compound  space group  case  functional  remark  result
alpha-quartz SiO2  P3_221  C–Ga complex (C_O–Ga_Si), charge 0, spin 1/2, about C1 symmetry, nucleus: O with 1 Si at 1.60 Å and 1 Ga at 1.77 Å, 3.08 Å from the atom with the most spin  r2SCAN on HSE06 geometries  -  quadrupole coupling eQVzz/h of ¹⁷O -4.38 MHz; net spin on the atom (in its Voronoi cell) 0.009 electrons
gas-phase reaction YCp3(PMe3) → YCp3 + PMe3  -  -  a collision-limit estimate on ωB97M-V//PBE0-D3(BJ)  not checked against measurements  log10 of an upper bound on the high-pressure rate constant in s⁻¹ (200 °C) 9.0; log10 of an upper bound on the high-pressure rate constant in s⁻¹ (300 °C) 10.7; log10 of an upper bound on the high-pressure rate constant in s⁻¹ (400 °C) 11.8